Computed values

MgLa4Cu (P4/mmm, No. 123) by SOGGA (remark: doubtful: it includes the strain energy of another functional's geometry) -> formation energy 0.00 eV per atom
Zr2ZnIn (Pmmm, No. 47) by HSE06 (remark: doubtful: it includes the strain energy of another functional's geometry) -> formation energy -0.32 eV per atom
Fe2Rh8PtAuGa4 (I4/mmm, No. 139) by PET-OMat-S (machine-learned potential) -> formation energy -0.33 eV per atom
Ba2Ga6SiGe (Amm2, No. 38) by AM05 (remark: doubtful: it includes the strain energy of another functional's geometry) -> formation energy -0.46 eV per atom